Calculated properties

Cr1 Fe3 Rh12 (space group P4/mmm, no. 123) was studied in r2SCAN, where its μ_0M_s equals 0.58 T and its P(EF) equals -22 %.
ZrIrP (space group P-62m) was studied in r2SCAN, where its μ_0M_s equals 0.032 T and its P(EF) equals -30 %.
Cu4 Ni1 Pt7 (space group P3̄m1, no. 164) was studied in r2SCAN, where its μ_0M_s equals 0.12 T and its P(EF) equals -7 %.
ScZr2Co (space group P4mm) was studied in r2SCAN, where its μ_0M_s equals 0.12 T and its P(EF) equals 17 %.
Within r2SCAN, Au6 Cr1 Cu1 (space group P4/mmm, no. 123) is found to have a μ_0M_s of 0.40 T and a P(EF) of -20 %.
Rb3LiCu2Br8 (space group P-3m1) was studied in r²SCAN+rVV10, where its μ_0M_s equals 0.054 T and its P(EF) equals -100 %.
B2 Ce2 Ir5 (space group R3̄m, no. 166) was studied in r2SCAN, where its μ_0M_s equals 0.074 T and its P(EF) equals 8 %.
La5PtZn4 (space group P4/mmm) was studied in r2SCAN, where its μ_0M_s equals 0.009 T and its P(EF) equals 1 %.
Cu1 Mn1 Sr1 Te3 (space group Cmcm, no. 63) was studied in r²SCAN+rVV10, where its μ_0M_s equals 0.30 T and its P(EF) equals 77 %.
Within r²SCAN+U, Ag2 Ca1 F6 Ni1 (space group Pmmn, no. 59) is found to have a μ_0M_s of 0.16 T.
Pd1 Rh2 Y5 (space group I4/mcm, no. 140) was studied in r2SCAN, where its μ_0M_s equals 0.036 T and its P(EF) equals -11 %.
Within r2SCAN, Al1 Pd12 Pt3 (space group P4/mmm, no. 123) is found to have a μ_0M_s of 0.13 T and a P(EF) of -21 %.
CoNi2ZnN (space group P4/mmm) was studied in r2SCAN, where its μ_0M_s equals 0.40 T and its P(EF) equals -6 %.
Al3 Ni1 Zr2 (space group P6₃/mmc, no. 194) was studied in r2SCAN, where its μ_0M_s equals 0.20 T and its P(EF) equals -44 %.
C₁₂H₃₂Cl₂CuN₄O₈ (space group P1̄, no. 2) was studied in r²SCAN+rVV10, where its μ_0M_s equals 0.023 T.
Within r2SCAN, ordered Mg₀.₅Zn₀.₅Ni (space group Fm3̄m, no. 225) is found to have a μ_0M_s of 0.087 T and a P(EF) of 36 %.